Simulation summary

## intermetallic LiBeZrAu (F-43m, cubic)
PBE0 results
computed bandgap energy: 1.83 eV

## intermetallic Sc3Hf2AlRh6 (Immm, orthorhombic), -3.6% (010) biaxial strain, out-of-plane dimension fixed
r2SCAN results
computed bandgap energy: 0.00 eV

## intermetallic PtIr2Cu3 (P-6m2, hexagonal), fixed PtNi2Cu3 cell
HSE06 results
computed bandgap energy: 0.00 eV

## XeBr2 (I4/mmm, tetragonal)
LDA results
cell volume per atom: 38.8 Å^3/atom

## Sc2TiNb3Mo3Ga3 (Cmm2)
PBEsol results
remark: doubtful: it relaxed to a cell whose proportions differ from the given one's by over 8%
cell volume per atom: 16.6 Å^3/atom

## Cs2KMoBr6 (Fm-3m)
LDA results
remark: doubtful: it includes the strain energy of another functional's geometry
heat of formation: -1.51 eV per atom

## rutile SnO2 (P42/mnm), +2% biaxial strain in the (100) plane, other dimensions held
r2SCAN results
average nearest-neighbor distance ⟨d_NN⟩: 2.089 Å
minimum first-shell coordination distance d_min of O: 2.089 Å
longest O bond length in the first coordination shell: 2.099 Å

## Cu2SnCl6 (R3)
PBEsol results
remark: doubtful: it includes the strain energy of another functional's geometry
heat of formation: -0.76 eV per atom

## Ba2ScAuO4 (barium scandium gold oxide) (P4/mmm, tetragonal)
PBEsol results
remark: without LO-TO splitting
maximum zone-center phonon frequency (no LO-TO splitting): 688 1/cm

## InSbV2O8 (P2, monoclinic), fixed BiSbV2O8 cell
r2SCAN results
lowest zone-center optical phonon frequency (negative if imaginary): -97.79 1/cm

## rocksalt GaN, -1% strain applied along the [001] axis
sX-LDA results
computed direct band gap: 3.631 eV
experiment: unstrained GaN (wurtzite, P63mc): band gap 3.39 eV (298 K)

## InBiO4 (indium bismuth oxide) (P2/c, monoclinic)
r2SCAN results
minimum first-shell coordination distance d_min of Bi: 2.047 Å
longest Bi bond length in the first coordination shell: 2.176 Å

## MgAl2Si2 (P-3m1)
HSE06 results
density of states N(E) averaged over approximately E_F ± 0.2 eV: 0.082 states/eV per atom

## CaB2Te4 (Cccm, orthorhombic)
N12 results
cell volume per atom: 26.1 Å^3/atom

## intermetallic NbMo5PtCu (Pmm2, orthorhombic)
AM05 results
density of states N(E) averaged over approximately E_F ± 0.2 eV: 1.071 states/eV per atom

## CrPbS2 (R-3m)
AM05 results
density of states N(E) averaged over approximately E_F ± 0.2 eV: 0.554 states/eV per atom
average Fermi velocity: 3.623 10⁵ m/s
spin polarization ratio near the Fermi energy: 80.51 %
largest on-site spin moment: 2.756 μ_B

## La3YO (lanthanum yttrium oxide) (Pm-3m, cubic)
PBEsol results
heat of formation: -1.19 eV per atom

## intermetallic MgZr3 (I4/mmm, tetragonal), (001) biaxial strain, ε = -0.75%
r2SCAN results
remark: without LO-TO splitting
maximum zone-center phonon frequency (no LO-TO splitting): 273 1/cm

## CaBiAsO6 (P312, trigonal), (11-20) biaxial strain, ε = +0.5%
r2SCAN results
lowest zone-center optical phonon frequency (negative if imaginary): 107.4 1/cm
⟨ε_∞⟩: 3.951
zero-frequency electronic refractive index (directional average): 1.988

## MgCuGaSe3 (Cm)
r2SCAN results
CBM effective mass: 0.13 m_0

## MnCo2Sn (Fm-3m), +2.25% shear strain between [110] and [001]
r2SCAN results
remark: without LO-TO splitting
maximum zone-center phonon frequency (no LO-TO splitting): 260 1/cm

## HfSnO4 (hafnium tin oxide) (Cmmm, orthorhombic)
SevenNet-0 (machine-learned potential) results
cell volume per atom: 12.7 Å^3/atom

## GaAl2P2Sb (Imm2, orthorhombic)
HSE06 results
computed bandgap energy: 1.47 eV

## half-Heusler MnCoTe
optB86b-vdW+SOC results
total magnetic moment per atom: 1.33 μB per atom